* pristine Rh(111), surface Rh atom (bonded to 2 H and 9 Rh; 0.1 Å above the adsorbate-free surface's top heavy atom) beside the adsorbed product of the step SiH3* → SiH2* + H* (earlier: SiH4 dissociates at its bond to H), surface coverage 1.01 nm⁻²: PBEsol ΔSCF on r2SCAN+rVV10 geometries (remark: its lab check passed, but had no case like this; two H had left the Si atom beforehand, which the equation doesn't show; the product may have lower forms) Fermi-referenced Rh 3d5/2 XPS binding energy calibrated to a single measured peak 306.85 eV, E<sub>B</sub>(Rh 3d5/2) − E<sub>B</sub>(substrate Rh 3d5/2) -0.37 eV